Within r2SCAN on r2SCAN+rVV10 geometries, a surface Hf atom (bonded to 6 O, and to Cl of the adsorbate; 1.4 Å below the adsorbate-free surface's top heavy atom) beside reacted HCl (split into Cl (on Hf) and H (on O)) on a-HfO2 (6.7 OH/nm²) (areal coverage of 0.84 per square nanometer) (remark: one small patch, and a learned potential made the glass; other products may be lower) is found to have a Hf Bader charge (ground state) of 2.65 e and a net Bader charge of the core-ionized hafnium atom, core-hole charge included of 2.78 e.
A Hf atom (in C5H5Hf; bonded to 5 C, and to 3 O of the surface) of the adsorbed product of the step O-H* + (O)2Hf(C5H5)(NMe2)* → (O)3Hf(C5H5)* + HNMe2 (earlier: HfCp(NMe2)3 binds at O-H and loses NMe2 as HNMe2, then the grafted group loses NMe2 as HNMe2 to another O-H) on a-SiO2 (4.1 OH/nm²) (areal coverage of 0.69 per square nanometer) was studied in r2SCAN on r2SCAN+rVV10 geometries (remark: one small patch, and a learned potential made the glass; the surface is metastable, as it has a lower form; the product may have lower forms), where its Hf Bader charge (ground state) equals 2.48 e, its net Bader charge of the core-ionized hafnium atom, core-hole charge included equals 2.53 e and its gain in QTAIM electron population of the adsorbate due to the core hole (exaggerates the charge transfer) equals 0.51.
Si_Hf-Al_Zr in ordered Hf0.5Zr0.5O2 (Pc) (defect with net charge -1 in the polar orthorhombic polymorph, (001) planes occupied alternately by hafnium and zirconium) was studied in r2SCAN meta-GGA, where its Hf Bader charge (one atom, 3.0 Å from the defect center) equals 2.65 e, its O Bader charge (one atom, 3.2 Å from the defect center) equals -1.25 e, its O Bader charge (one atom, 3.3 Å from the defect center) equals -1.32 e, its O Bader charge (one atom, 3.4 Å from the defect center) equals -1.39 e, its O Bader charge (one atom, 3.6 Å from the defect center) equals -1.46 e and its O Bader charge (one atom, 3.7 Å from the defect center) equals -1.41 e.
Within r2SCAN on r2SCAN+rVV10 geometries, a Hf atom (in Cl3Hf; bonded to 3 Cl, and to 2 N of the surface) of the adsorbed product of the step N-H* + HfCl4 → N-HfCl3* + HCl on β-Si3N4 (10-10) facet functionalized with NH2 at 4.5/nm² and NH at 4.5/nm² (areal coverage of 0.76 per square nanometer) (remark: the product may have lower forms; less sure, as electrons probably drifted into a level that the hole pulls down) is found to have a net Bader charge of the core-ionized hafnium atom, core-hole charge included of 2.40 e and a gain in QTAIM electron population of the adsorbate due to the core hole (exaggerates the charge transfer) of 0.49.
Within r2SCAN on r2SCAN+rVV10 geometries, a Hf atom (bonded to 4 N, and to Ni of the surface) of intact adsorbed Hf(NMe2)4 on clean (110)-oriented NiAl surface (areal coverage of 1.08 per square nanometer) is found to have a Hf Bader charge (ground state) of 2.25 e, a net Bader charge of the core-ionized hafnium atom, core-hole charge included of 2.00 e and a gain in QTAIM electron population of the adsorbate due to the core hole (exaggerates the charge transfer) of 0.95.
A Hf atom (in C6H16HfN2; bonded to 2 N, and to 2 O of the surface) of the adsorbed product of the step O-H* + O-Hf(NEtMe)3* → (O)2Hf(NEtMe)2* + HNEtMe (earlier: Hf(NEtMe)4 binds at O-H and loses NEtMe as HNEtMe) on Si(100)(2×1) with 0.5 ML OH and 0.5 ML H paired on each dimer, with OH confined to one side of the row (areal coverage of 0.85 per square nanometer) was studied in r2SCAN on r2SCAN+rVV10 geometries (remark: the product may have lower forms; less sure, as electrons probably drifted into a level that the hole pulls down), where its net Bader charge of the core-ionized hafnium atom, core-hole charge included equals 2.46 e and its gain in QTAIM electron population of the adsorbate due to the core hole (exaggerates the charge transfer) equals 0.38.